Calculations on the tetragonal Hg2SeS (001) surface (space group I-42d, #122) (terminated by a half-occupied layer of Hg, with SeS beneath) with r2SCAN+rVV10 yield an isotropic part of the surface stress tensor (positive for tension) of 0.3 N/m.
With r2SCAN with HSE06 band edges, we obtain for a missing phosphorus atom in tetragonal Zn2SnSiP4 (space group I-4, #82) a no. of unpaired e⁻ (charge +1) of 0.00, a no. of unpaired e⁻ (charge 0) of 1 and a no. of unpaired e⁻ (charge -1) of 0.00.
With r2SCAN, we obtain for a dilute W impurity in rock-salt titanium carbide (remark: it replaces Ti) an enthalpy of dissolution per solute atom at saturation of -0.31 eV and a solute misfit volume of -0.3 Å³ per solute atom.
With HSE06, we obtain for O on P's site next to a vacancy of In in zinc-blende InP (space group F-43m) (remark: O_P–v_In(+2) can rearrange into a lower defect; O_P–v_In can rearrange into a lower defect; the host may rearrange around O_P–v_In(+2); v_In(0) can rearrange into a lower defect; the host may rearrange around v_In(0); v_In can rearrange into a lower defect) an E_bind (> 0 is attractive) for EF at the VBM of 1.30 eV.
Calculations on the triclinic SrCo2(PO4)2 (001) surface (space group P-1, #2) (Sr-terminated, with O beneath, from the bulk band edges) with r2SCAN+U yield a conduction band minimum below the vacuum level of 1.2 eV.
With r2SCAN, we obtain for a random mixed crystal of MgSixGe1−xP2 (x = 0.625) (space group I-42d, #122) a formation energy of -0.5 eV/atom.
With r2SCAN, we obtain for the trigonal Pd2In3 (0001) surface (space group P-3m1, #164) (In-terminated, with Pd beneath) an electron work function of 4.2 eV.
With r2SCAN, we obtain for the orthorhombic Rb7Au5O2 (100) surface (space group Immm, #71) (Rb7Au5O2-terminated, with Rb7Au5O2 beneath) a surface energy σ of 0.2 J/m².